r2SCAN+rVV10 predicts that the reaction Y-O + HCl → Y-Cl + H-O of one molecule with one Y-O bond in vitreous Y2O3 (at a typical 2.22 Å Y–O bond (attacked Y with CN = 6 to O, leaving O bound to 4 Y, angles 104°, 106° and 135° to the bond), bare site without the molecule) (remark: a learned potential made the glass) has an atoms-in-molecules (AIM) charge on the Y undergoing attack of 2.21 e and a Bader charge on the leaving O atom of -1.44 e.